DFT results

Q: What does rev-vdW-DF2 give for the band of the C-C stretch of CH bonded to two C and Hf (the lower in wavenumber of 2 such; 2 modes per cell) at the reacting site after the step O-H* + HfCp2Cl2 → O-Hf(C5H5)2Cl* + HCl on α-cristobalite SiO2(101) with 4.9 single silanols per nm² (1.6 nm² cell) (remark: the product may have lower forms)?
A: The mean length of the stretching bonds is 1.421 Å.